Computed values

When Ca3ScAu4 (P4/mmm) (-4.5% biaxial strain in the (001) plane) is calculated with PET-MAD-S 1.6 (machine-learned potential), the energy difference ΔE with respect to the unstrained lattice is 28.01 meV atom⁻¹ and the ⟨σ_∥⟩ (tension positive) is -4.407 GPa.

We ran PET-OMat-S (machine-learned potential) on SrNbF6 (#225) (-2.4% uniaxial strain along [110]) and found that its energy difference ΔE with respect to the unstrained lattice is 0.769 meV atom⁻¹ and its σ (uniaxial, tension positive) is -0.453 GPa.

We ran r2SCAN meta-GGA on Li2PtH6 (lithium hexahydridoplatinate(IV)) (#225) (+2% uniaxial strain along [110], other dimensions held) and found that its energy difference ΔE with respect to the unstrained lattice is 0.548 meV atom⁻¹ and its σ (uniaxial, tension positive) is 1.381 GPa.

We ran rev-vdW-DF2 on V2CAs2 (#166) (+1.5% biaxial strain in the (0001) plane) and found that its energy difference ΔE with respect to the unstrained lattice is 5.596 meV atom⁻¹ and its ⟨σ_∥⟩ (tension positive) is 4.058 GPa.